Computed values

According to r2SCAN, Sr₂SbBr (space group R3̄m) has an E_f of -1.8 eV atom⁻¹.

At the r2SCAN level, Rh₄VMg₃ (space group R3̄m) shows an E_f of -0.5 eV atom⁻¹.